Formula, Symmetry, Method, Lowest Γ-point phonon frequency excluding acoustic modes (imaginary reported as negative) [cm-1]
Ga4Al4NP7, Cm, PET-OMAD-S (machine-learned potential), 63.48
rhombohedral Li8TaO6 (lithium tantalum oxide), R-3, PET-OMat-S (machine-learned potential), 182.6